DD-r2SCAN gives Mg on Ti's site in rutile TiO2 in P42/mnm (net spin 0 μB at charge 0 and 1 μB at charge -1, in a metastable form at charge -1) (remark: the same atoms are lower as another defect; one charge is never the lowest (negative U); depends on the cell's size) a configuration-coordinate difference ΔQ between the q = 0 and q = -1 equilibrium geometries of 1.69 amu^½ Å and a largest atomic displacement between the 0 and -1 charge states of 0.12 Å.
LAK on r2SCAN geometries gives a Zn atom (bonded to 3 O; to 4 O without the defect; 2.73 Å from the defect) at interstitial H (charge -1; as a hydroxyl; nearest metals Zn at 2.2 Å, Zn at 2.3 Å, Zn at 2.3 Å, Zn at 2.4 Å and Zn at 2.5 Å) in a-GaZnO (Ga:Zn = 1:5) (remark: such values missed their lab check; a learned potential made the glass; it may ionize in a larger cell; metals trap two of the electrons, and in HSE06 such forms are almost never as stable as charge +1) a C_Q (e²qQ/h) of ⁶⁷Zn of 22.6 MHz.
collision theory for hard spheres 5 Å across predicts that the gas-phase ligand exchange Mo(CH3)2Cl2 + Al(CH3)3 → Mo(CH3)3Cl + Al(CH3)2Cl (remark: not checked against measurements; no saddle was found, and the real rate may be far lower; a second search found a slower path, over a saddle) has a decadic logarithm of an upper limit on the reaction rate constant in cm³ per molecule per second at 100 °C in the high-pressure limit of -9.5, a decadic logarithm of an upper limit on the reaction rate constant in cm³ per molecule per second at 200 °C in the high-pressure limit of -9.5, a decadic logarithm of an upper limit on the reaction rate constant in cm³ per molecule per second at 300 °C in the high-pressure limit of -9.4 and a decadic logarithm of an upper limit on the reaction rate constant in cm³ per molecule per second at 400 °C in the high-pressure limit of -9.4.
LAK on r2SCAN geometries predicts that an O atom (bonded to 1 In, 1 Ga and 1 Zn; 2.54 Å from the defect) at interstitial H (charge -1; as H on metal; nearest metals Zn at 1.6 Å, In at 2.2 Å, Zn at 2.6 Å, Ga at 2.7 Å and Ga at 3.1 Å) in non-crystalline In–Ga–Zn oxide with [In]:[Ga]:[Zn] = 1:3:6 (remark: such values missed their lab check; a learned potential made the glass; usually not the lowest form at this charge; includes a lasting rearrangement of the glass) has a ¹⁷O quadrupolar coupling constant C_Q of 5.11 MHz.
rev-vdW-DF2//r2SCAN+rVV10 gives a neutral Sn atom on C's site in C(110):H diamond (A = 1.07 nm² per surface cell) (remark: r2SCAN+rVV10 missed its lab check; includes a rearrangement of the surface) a segregation energy to the first atomic layer from the fifth (negative values favor segregation) of -7.53 eV, a ΔE(5→2) for segregation between atomic layers (negative if favourable) of -2.85 eV, a segregation energy E_seg in the third atomic layer relative to the fifth (negative if favourable) of -0.66 eV and an E_seg(5→4) (negative = favourable) of -0.14 eV.
LDA predicts that the polar Pca2₁ phase of ZrO2 with 6.25 cat.% Lu and compensating vacancies on 1.56% of O sites (uniform cation-plane-crossing switching path through Pbcm (oxygen crosses), (001) film, ε_biax = -2%, one quasirandom Zr30Lu2O63 cell) (remark: not checked against measurements) has a ferroelectric switching barrier of 122.8 meV per formula unit, an E_reversed − E_initial (dopants fixed in place) of 1.3 meV per formula unit and a ½ΔP on switching, c-axis component of 67.0 μC/cm².
RPBE//rev-vdW-DF2 gives the reaction SiBr2Cl* → SiBrCl* + Br* on Mo/Si-terminated tetragonal MoSi2(110) (remark: not checked against measurements) a ΔrE for separately adsorbed species of -0.18 eV.
B3LYP-D4/C-PCM gives the first transition state in the aqueous cleavage of the Si-O bond of Si((CH2)3NH2)(OH)2-OSiH3 (a cluster model of a low-k film or a silane's monolayer) by H3PO4 (3 further explicit waters, etchant at 1 mol/L, associative path; at this point: Si-O forms) a r(Si–O_leaving) of 1.716 Å, an abs(ν_imag) of 79 1/cm, a silicon–oxygen separation along the forming bond of 2.119 Å and an angle θ between the incipient bond and the bond to the leaving group (LG) of 175 degrees.
r2SCAN predicts that a lanthanum–copper defect pair (La_Hf–Cu_i) in monoclinic hafnium dioxide (charge state 0) (remark: such values missed their lab check, which had only other elements; the frozen core may make Hf's shifts 10 to 20% too large) has an initial-state Hf 4f BE shift vs. pristine bulk (one atom, 2.7 Å from defect center) of -0.09 eV, an initial-state Hf 4f BE shift vs. pristine bulk (one atom, 2.8 Å from defect center) of -0.01 eV and an initial-state Hf 4f BE shift vs. pristine bulk (one atom, 3.1 Å from defect center) of -0.20 eV.
r2SCAN gives a Zn atom (bonded to 4 O; 3.88 Å from the defect) (the lower in coupling of 2 such) at an O vacancy (charge 0; the missing O was bonded to 4 Zn; nearest metals Zn at 1.6 Å, Zn at 1.7 Å, Zn at 1.8 Å, Zn at 2.4 Å and Zn at 3.4 Å) in a-InZnO (In:Zn = 1:2) (remark: such values missed their lab check; a learned potential made the glass) a C_Q (e²qQ/h) of ⁶⁷Zn of 15.3 MHz and a ηQ of 0.65.
r2SCAN+rVV10 gives germanium and tin co-doped tetragonal-phase ZrO2 (P42/nmc), at 6.25% and 6.25% of cation sites, respectively (zero external stress, random alloy modelled by one Zr28Ge2Sn2O64 SQS) (remark: the cell is held, and may deform if free) a mean Born dynamical charge of Ge of 3.91 e, a mean Born dynamical charge of Zr of 5.40 e, a mean Born dynamical charge of Sn of 4.54 e and a mean Born dynamical charge of O of -2.63 e.
DLPNO-CCSD(T)/CBS//B3LYP-D4 plus ωB97M-V/SMD solvation gives Si–O scission in Si(OH)2F-OH by H2F3⁻(aq) (3 added explicit waters, c(etchant) = 1 mol/L, along the associative path) (remark: this method missed its lab check) a free energy of the pre-reaction complex with respect to the isolated reactants at 25 °C of 6.7 kJ/mol, a free energy of the Si–F bond-forming transition state TS1 relative to the isolated reactants at 25 °C of 34.4 kJ/mol, a G(first intermediate, adduct) − G(separated reactants) at 25 °C of 8.0 kJ/mol, a free energy of the second transition state (3 hydrogen transfers) with respect to the isolated reactants at 25 °C of 32.9 kJ/mol, a Gibbs free energy of the second intermediate (adduct) relative to the separated reactants at 25 °C of 9.1 kJ/mol and a Gibbs energy ΔG of the Si–O bond-breaking transition state TS3 at 25 °C referenced to infinitely separated reactants of 14.2 kJ/mol.
r2SCAN gives an O atom (bonded to 2 Ga and 2 Zn; 3.74 Å from the defect) at interstitial H (charge -1; as a hydroxyl; nearest metals Ga at 2.5 Å, Zn at 2.6 Å, Zn at 2.8 Å, Zn at 2.8 Å and Ga at 3.1 Å) in amorphous Ga-Zn oxide (Ga:Zn = 1:1) (remark: such values missed their lab check; a learned potential made the glass; metals trap two of the electrons; includes a lasting rearrangement of the glass; the sign means little, as η is near 1) a ¹⁷O quadrupolar coupling constant C_Q of 1.80 MHz and a ηQ of 0.97.
PBEsol + Kubo-Greenwood predicts that randomly placed La atoms on Al sites in Al2La in Fd-3m (5.9 per 100 lattice sites, or 9% of the Al sites, atoms at rest, averaged over directions) (remark: from only two cells) has a residual resistivity ρ0 of 130 μΩ-cm and a ρ_res/c (c = defect concentration) of 22 μΩ cm per % of sites.
r2SCAN+rVV10 predicts that a gain peak (mostly the O-H stretch of hydrogen-bonded OH bonded to Si) in the infrared difference spectrum (after less before, reacting groups only, field normal to the surface, 20 cm-1 line width) of the step O-SiMe3* + AlCl3 → O-AlCl2* + SiMe3Cl (earlier: SiMe3(NMe2) binds at O-H and loses NMe2 as HNMe2) on α-cristobalite SiO2(101) with a single-silanol density of 4.9 nm⁻² (in-plane cell area of 1.6 nm²) (remark: not checked against measurements; the product may have lower forms) has an infrared intensity per cell of a single line as high as the gain peak of 150 km/mol.
detailed balance with unit sticking on optB88-vdW//rev-vdW-DF2 gives CH3CH2CH2CH3 on Al-terminated Ni2Al3(10-11) (remark: the same calculation in rev-vdW-DF2 missed its lab check on binding energies) a log10 k_des(200 °C) in s⁻¹ of 10.5, a log10 k_des(300 °C) in s⁻¹ of 11.3 and a log10 k_des(400 °C) in s⁻¹ of 11.7.
DD-RSH-CAM gives calcium substituting for lanthanum (CaLa) in A-type lanthanum(III) oxide (remark: a further charge may be stable; this method missed its lab check) a highest stable charge state of 1 e and a lowest value of q among the stable charge states of -1 e.
PBEsol on HSE06 geometries predicts that a boron–gallium defect pair (BMg–GaMg) in magnesia in No. 225 (charge +1, spin 1/2, about Cs symmetry, nucleus: Mg with 6 O at 2.04 to 2.12 Å and 1 B at 2.53 Å, 2.53 Å from the atom with the most spin) (remark: this charge is never the stable one) has a ²⁵Mg quadrupolar coupling constant CQ of -1.10 MHz and a Voronoi atomic spin population ρ of 0.009 electrons.
PBEsol on r2SCAN geometries predicts that Ru-site Y in amorphous Ru80P20 (arithmetic mean over sites) (remark: not checked against measurements; a learned potential made the glass; only 1 site gave a value; sites were chosen for an easy hop of the host's atom) has a binding energy with an adjacent ruthenium vacancy, positive when binding is favorable of 0.56 eV and a ΔE‡ for the hop into a neighboring Ru vacancy of 0.77 eV.
r2SCAN on HSE06 geometries gives a carbon–vacancy defect pair (CO–VO) in monoclinic gallia (charge -1, spin 1/2, on the O site with 3 Ga at a mean 1.91 Å and the O site with 4 Ga at a mean 2.01 Å, about Cs symmetry, nucleus: O with 3 Ga at 1.83 to 1.95 Å, 4.31 Å from the atom with the most spin) (remark: this charge is never the stable one) a CQ(¹⁷O) of 5.06 MHz and a Voronoi atomic spin population ρ of 0.005 electrons.
LC-ωPBE-D3(BJ)/SMD//B3LYP-D4 predicts that OH⁻-induced Si–N bond scission at the SiF2-NH unit of the silicon nitride model ring SiF2NH(SiH2NH) in water (3 added explicit waters, c(etchant) = 1 mol/L, along the associative path) (remark: this method missed its lab check; the change with temperature is unreliable; ωB97M-V's Si-N barriers are far below those from measured etch rates) has a log10(k_Eyring/s⁻¹) per bond at 80 °C with 1 mol/L etchant of 5.0.
transition-state theory on RPBE with r2SCAN+rVV10's prefactor predicts that a Si adatom on Au(111) (remark: the same calculation in r2SCAN+rVV10 missed its lab check on barriers) has a single-path hopping rate in the most favourable direction at 25 °C of 1.1e+10 s⁻¹, a single-path hopping rate in the most favourable direction at 100 °C of 3.7e+10 s⁻¹ and a single-path hopping rate in the most favourable direction at 250 °C of 1.5e+11 s⁻¹.
optB88-vdW on rev-vdW-DF2 geometries predicts that an ordered monolayer of the sulfonic acid C12H26O3S (R-SO3H → RSO3* + H*, R = dodecyl, H* on a surface anion) on bare SnO2(110) in the rutile structure (remark: not checked against measurements; sensitive to the slab's thickness; a small difference, which magnifies errors; at one density or more, not every molecule is bonded to the surface) has a differential reaction energy per molecule from 3.11 to 4.66 molecules/nm² (negative = favorable) of -2.4 eV.
rev-vdW-DF2 gives SiH3CH3 adsorbed on the CH3O-precovered Si-terminated NbSi2(10-12) surface (7.8 CH3O/nm²) (in-plane cell area 1.53 nm²) (remark: this method missed its lab check on clean surfaces; the surface itself rearranges; an adsorbed state may be short-lived; it binds differently on the clean surface) a change in adsorbate binding energy from the clean surface (positive = weakened, negative = strengthened) of 0.61 eV.
RPBE//rev-vdW-DF2 predicts that chd adsorbed on Rh(111) precovered with 1.9 (Cp) per nm² (1.57 nm² cell, chd: 1,3-cyclohexadiene) (remark: the same calculation in rev-vdW-DF2 missed its lab check on clean surfaces) has an energy of adsorption (negative = exothermic) of -0.12 eV.
HSE06 predicts that regular Hf–O bond, near-interface, HfO2 on Si(001) (1.7 Å into the amorphous HfO2 from interface 1, the upper (001) face of Si against HfO2, total charge 0, reaction: among the atoms of Hf-O + H2O, a step that breaks Si-O, Hf-O and O-H and forms Si-O, Si-O and O-H) (remark: one path at one site in one model; not checked against measurements) has an EIS relative to neutral site + H2O(g) of 0.43 eV and a final-state energy, EFS, with the bare neutral site and H2O in the gas phase as the energy zero of 1.85 eV.
HSE06 on r2SCAN geometries predicts that an O atom (bonded to 2 In and 2 Zn; 3.26 Å from the defect) at an O vacancy holding one H (charge -1; as H on metal; the missing O was bonded to 1 In and 2 Zn; nearest metals Zn at 1.9 Å, Zn at 2.0 Å, In at 2.4 Å, In at 2.7 Å and Zn at 2.8 Å) in amorphous In-Ga-Zn oxide (In:Ga:Zn = 5:1:6) (remark: such values missed their lab check; a learned potential made the glass; metals trap two of the electrons, and in HSE06 such forms are almost never as stable as charge +1) has a ¹⁷O quadrupolar coupling constant C_Q of 1.83 MHz.
r2SCAN gives an O atom (bonded to 3 In and 1 Ga; 2.65 Å from the defect) at interstitial H (charge +1; as a hydroxyl; nearest metals Ga at 2.4 Å, In at 2.5 Å, In at 2.8 Å, In at 2.9 Å and In at 3.0 Å) in non-crystalline In–Ga–Zn oxide with [In]:[Ga]:[Zn] = 3:2:1 (remark: not checked against measurements; a learned potential made the glass; without the cell's charged background, about 0.2 eV higher per unit of positive charge; with the core hole its sign may differ) an O 1s BE shift (initial state only) vs. mean O BE of the defect-free film of -0.04 eV and an initial-state O 1s core-level binding energy shift relative to the same atom in the defect-free structure of 0.08 eV.
r2SCAN gives vanadium substituting for niobium in niobium(IV) carbide in No. 225 a net Bader charge of vanadium of 1.54 e, a local magnetic moment on V of 1.04 μ_B, an Ω_rel of -3.5 Å3 and a minimum V-C distance of 2.17 Å.
r2SCAN+rVV10//rev-vdW-DF2 gives solid Zr(C15H28N3)(NMe2)3 (C15H28N3 has SMILES CN(C)C(=NC1CCCCC1)[N-]C1CCCCC1) (molecular crystal, space group P21/c, Z = 4 in the primitive cell, hypothetical structure based on the Ti analogue) (remark: the same calculation in rev-vdW-DF2 missed its lab check on differences between like compounds) an electronic sublimation energy (no vibrational corrections) of 151.3 kJ/mol and an enthalpy of sublimation at 298 K, estimated as the static sublimation energy minus 2RT of 146.3 kJ/mol.
r2SCAN+rVV10 gives the etch step (*C)Si(OH)3 + H2O(g) → *CH + Si(OH)4(g) (H2O breaking the last Si-C back bond; once the site has reacted with 2 H2O) on 4H-SiC(0001), with one H on each top Si atom (0.98 nm² cell) (remark: not checked against measurements; on the hexagonally stacked one of this polytype's two terraces) a binding energy of the reactant to the surface (negative if bound) of -0.58 eV.
rev-vdW-DF2 gives the band of the skeletal bend at CH bonded to two C and Ir (the 3rd highest in wavenumber of 4 such; one mode per cell) at the reacting site after the step RuCp2 → Ru(C5H5)* + C5H5* on Ir(111) with a (2×2) O adlayer at quarter-monolayer coverage in fcc hollows (in-plane cell area of 1.0 nm²) (remark: such values missed their lab check in r2SCAN+rVV10; the product may have lower forms) a harmonic vibrational frequency of 587 1/cm.